Crystal & Case & Functional & Remark & Stiffness tensor element c$_{44}$ [GPa] & Stiffness tensor element c$_{55}$ [GPa] & Stiffness tensor element c$_{66}$ [GPa] \\
\hline
Si-doped polar orthorhombic (Pca2_1) ZrO$_2$ with Si on 6.25% of cation sites, the dopants filling adjacent cation planes normal to the polar phase's c axis in turn & fully relaxed (zero stress), Zr$_{30}$Si$_2$O$_{64}$ supercell, single ferroelectric domain, Voigt axes 1 ∥ long lattice vector and 3 ∥ P counted from fluorite & DFT-HSE06 & not checked against measurements & 75 & 40 & 91 \\
vacancy-compensated Ca-doped Pca2₁ Hf$_{0.5}$Zr$_{0.5}$O$_2$, Ca on 3.12% of cation sites and vacancies on 1.56% of O sites & biaxially strained (0%) (001) film, one Zr$_{16}$Hf$_{15}$CaO$_{63}$ special quasi-random supercell, monodomain state, direction 1 the long axis and direction 3 the polar axis, with P measured from fluorite & DFT-PBEsol & not checked against measurements & 82 & 80 & 114 \\
polar orthorhombic (Pca21) HfO$_2$ with Ta on 12.5% of the cation sites and N on 6.25% of the anion sites & unstressed, one Hf$_{28}$Ta$_4$O$_{60}$N$_4$ special quasi-random structure, single-domain, long axis labelled 1, positive 3 along the polarization relative to the fluorite parent phase & DFT-r2SCAN & not checked against measurements & 96 & 93 & 135 \\
polar orthorhombic (Pca21) Hf0.5Zr0.5O2 with Ce on 6.25% of the cation sites & (001) film at 0% biaxial strain, one quasi-random Hf15Zr15Ce2O64 cell, single domain, axis 1 the long one and 3 along the polarization as counted from fluorite & DFT-r2SCAN & not checked against measurements & 88 & 82 & 121 \\